DFT results

formula & case & functional & remark & stable charge with the Fermi level at the VBM of orthorhombic Hf0.5Zr0.5O2 [e] & stable charge with the Fermi level at the CBM of orthorhombic Hf0.5Zr0.5O2 [e] \\
\hline
O vacancy with added 2 H near the interface of orthorhombic Hf0.5Zr0.5O2(100) on amorphous SiO2 & orthorhombic Hf0.5Zr0.5O2 side, distance to interface 1 = 0.7 Å & HSE06 hybrid DFT & one site in one model; shallow levels aren't counted; the passivant doesn't stay bonded at the defect; its depth differs with its charge & 4 & 0.00 \\